Simulation summary

Within HISS, Bi2Ti [No. 70] is found to have a calculated energy band gap of 0.0 eV.
The (110) surface plane of Ca5Mg4Y [No. 123] (5.5 Å film) was studied in HSEsol, where its electron work function equals 2.9 eV.
Ga substituting for C in SrMgC2O6 [R-3] (1 in 8) was studied in DSH, where its calculated maximum bandgap in the neighbourhood of the Fermi energy equals 6.430 eV, its calculated energy separation between the highest filled and lowest empty states equals 0.000 eV, its total spin moment m_s of the cell equals 1 Bohr magnetons and its largest local spin magnetic moment μ_spin equals 0.328 Bohr magnetons.
An As atom occupying a S lattice site (next to 3 Cd and 1 Mg) in ordered Mg0.5Cd0.5S0.5Se0.5 [No. 156] (1 in 8) was studied in DFT-HSE06 (remark: doubtful: it includes the strain energy of another functional's geometry), where its substitution energy E_sub equals 2.8 eV.
An Ag atom occupying an Au lattice site in AuGe3Sr2 [No. 69] (1 in 4) was studied in r²SCAN+SOC, where its density of states N(E) averaged over approximately E_F ± 0.4 eV equals 0.213 states/eV per atom.
The (10-11) surface plane of SSc4 [No. 166] (5.8 Å film) was studied in DFT-HSE06 (remark: doubtful: it includes the strain energy of another functional's geometry), where its E_surf equals 0.9 J/m2.
A neutral Ti vacancy (4-fold site) in CN4Ti8 [No. 166] (26-atom cell) was studied in DFT-PBEsol, where its density of states N(E) averaged over approximately E_F ± 0.4 eV equals 0.505 states/eV per atom.
Bi2Cs2O5 [No. 1] was studied in DFT-PBEsol, where its low-frequency dielectric constant equals 13.
A Li atom occupying a Ge lattice site in beta-Ge3N4 (1 in 18) was studied in DFT-r2SCAN, where its unit-cell parameter a equals 8.067 Å, its length of lattice vector c equals 3.084 Å, its average distance from the dopant site to its 4 nearest neighbors equals 1.911 Å and its per-atom volume change ΔV/V_0 equals 1.014 %.
Within DFT-r2SCAN, AsInSSn [No. 160] is found to have a density of states N(E) averaged over approximately E_F ± 0.4 eV of 0.129 states/eV per atom.
A neutral O vacancy in Cu7LaO12 [No. 204] (40-atom cell) was studied in SOGGA11, where its density of states N(E) averaged over approximately E_F ± 0.4 eV equals 0.486 states/eV per atom.
The (11-20) surface of NiAgCu5 [R3m] (3.9 Å film) was studied in DFT-r2SCAN, where its magnetic moment per atom equals 0.1 μB per atom.
A thin film exposing the (100) face of Co3Si (about 8 Å thick, with Ni for the outermost Co) was studied in HSE12s, where its magnetic moment per atom equals 1.0 μB per atom.
Within DFT-PBEsol, Ta2Te4Ti [No. 12] is found to have a minimum interatomic distance of 2.720 Å.
The (11-20) surface plane of BaPPd [No. 187] (8.3 Å film) was studied in DFT-PBEsol, where its density of states N(E) averaged over approximately E_F ± 0.2 eV equals 0.683 states/eV per atom.
Within optB88-vdW, a neutral In-on-Zn antisite (site 2 of 2) in MgRh4Zn2In [P4/mmm] (32-atom cell) is found to have a density of states N(E) averaged over approximately E_F ± 0.4 eV of 0.492 states/eV per atom.
The (110) surface plane of Bi2F2OS [No. 26] (6.9 Å film) was studied in DFT-HSE06, where its calculated smallest valence-to-conduction band gap at the same k-point equals 3.518 eV.
Within DFT-r2SCAN, MoV6W5 [No. 71] is found to have a formation energy per atom of -0.1 eV per atom.
AuCoCuNNi [No. 47] was studied in TASK, where its magnetic moment per atom equals 0.4 μB per atom.
Within SCAN+rVV10, Fe5S8V [No. 6] (remark: doubtful: it includes the strain energy of another functional's geometry) is found to have a formation energy per atom of -0.5 eV per atom.
Hf substituting for Nb (site 5 of 5) in Nb2AsP [C2] (1 in 16) was studied in r²SCAN+D3(BJ)-ATM+SOC (remark: doubtful: it includes the strain energy of another functional's geometry), where its substitution energy E_sub equals -0.2 eV.
Within DFT-r2SCAN, Ag2HgI2S [No. 36] is found to have a K_0 of 26 GPa.
An I atom occupying a Te lattice site (site 3 of 5) in ordered WSe0.75Te1.25 [No. 156] (1 in 15) was studied in rVV10, where its substitution energy E_sub equals 0.9 eV.
A thin film exposing the (010) face of PbS2 (about 10 Å thick) was studied in DFT-HSE06, where its E_vac − E_VBM equals 4.5 eV.